First-principles data

At the r2SCAN level, VRuCoIn (#99) shows a net magnetization of 0.30 μB/atom. At the AM05 level, CuMoO4-III (P-1) (+2% biaxial strain in the (001) plane, other dimensions held) shows a net magnetization of 0.00 μB/atom. At the revTPSS level, SrCu$_3$Ge$_4$O$_{12}$ (#204) shows a net magnetization of 0.15 μB/atom. According to LDA, LaCo (#194) (ε$_{biax}$ = +1% in the (0001) plane) (remark: doubtful) has a net magnetization of 0.24 μB/atom. At the HSE06 level, Y$_2$GdScS$_6$ (#12) shows a net magnetization of 0.70 μB/atom. At the HSE06 level, TiFeIrZn (#216) (magnetic configuration: parallel) shows a net magnetization of 0.44 μB/atom. At the LDA level, MnAlSn (P4/nmm) (spins up-up-down-down) shows a net magnetization of 0.00 μB/atom. According to HSE06, Hf4CrN4 (I4/m) has a net magnetization of 0.20 μB/atom. At the r2SCAN level, NbWCo$_6$ (#164) (lattice fixed to that of NbWIr$_6$) shows a net magnetization of 0.80 μB/atom. At the r2SCAN level, Fe$_2$Pt$_3$Pd$_7$ (#12) (lattice fixed to that of Fe$_2$Pt$_3$Ni$_7$) shows a net magnetization of 0.78 μB/atom. According to PBEsol, LiCrS2 (C2/m) has a net magnetization of 0.00 μB/atom. At the r2SCAN level, Fe$_3$Au$_2$ (#123) shows a net magnetization of 1.85 μB/atom. At the PBEsol level, MnIrNiAl (#47) shows a net magnetization of 1.08 μB/atom. According to HSE06, NdBiSbO$_4$Br (#139) has a net magnetization of 0.38 μB/atom. According to HISS, CrAu$_4$ (#87) (UUD spin structure) has a net magnetization of 0.29 μB/atom. According to MS1, Co$_2$FePtNi$_2$ (#99) has a net magnetization of 1.36 μB/atom. At the r²SCAN+D3(BJ) level, RhSeSO$_8$ (#8) (under 2 GPa) shows a net magnetization of 0.09 μB/atom. According to PBEsol, V$_9$W$_4$ (#166) has a net magnetization of 0.04 μB/atom. At the r2SCAN level, Bi$_3$RuFe$_2$O$_9$ (#164) shows a net magnetization of 0.73 μB/atom. According to r2SCAN, Fe (Fm-3m) (spins parallel) has a net magnetization of 2.81 μB/atom. Experimentally, Fe (Im-3m) has a saturation moment per atom of 2.22 μB (ground state). According to PBEsol, Mn$_2$Co$_3$Si (#65) (ε$_{biax}$ = +1.5% in the (001) plane) has a net magnetization of 1.50 μB/atom. According to SCAN, CoPd (#166) (under 9 GPa) has a net magnetization of 1.12 μB/atom. As measured, CoPd (Fm-3m) at ambient pressure has a saturation moment per atom of 1.16 μB (extrapolated to 0 K and infinite field, magnetic induction). According to HSE06, LaCoGe (#129) (ε$_{biax}$ = -2.25% in the (001) plane) has a net magnetization of 0.13 μB/atom. At the LDA level, CsCrTe$_2$ (#160) shows a net magnetization of 0.75 μB/atom.